{"compound": "V₆Ga₂C(101) surface", "space_group": "No. 139", "system": "4.4 Å film", "method": "r2SCAN+SOC", "work function Φ [eV]": 4.20}
{"compound": "Ru₂Co(11-20) surface", "space_group": "No. 187", "system": "6.6 Å film", "method": "r2SCAN meta-GGA", "work function Φ [eV]": 4.38}
{"compound": "Ag₂Sn(100) surface", "space_group": "No. 139", "system": "9.1 Å film", "method": "PBEsol+D3", "work function Φ [eV]": 4.18}
{"compound": "IrSiTe(001) surface", "space_group": "No. 14", "system": "14.5 Å film", "method": "HLE17", "work function Φ [eV]": 5.52}
{"compound": "Au₂AgZn(11-20) surface", "space_group": "No. 166", "system": "5.8 Å film", "method": "HSE06 hybrid DFT", "work function Φ [eV]": 4.35}
{"compound": "ZrTa2Si2", "space_group": "P4/mbm", "system": "(100) surface, 10.3 Å film", "method": "DFT (PBEsol)", "work function Φ [eV]": 4.42}
{"compound": "CaS₂O₆", "system": "Na-on-Ca substitution in a sheet, 1 in 4", "method": "MS1", "work function Φ [eV]": 8.12}
{"compound": "Ba₂P(001) surface", "space_group": "No. 227", "system": "13.1 Å film", "method": "DFT (PBEsol)", "work function Φ [eV]": 2.30}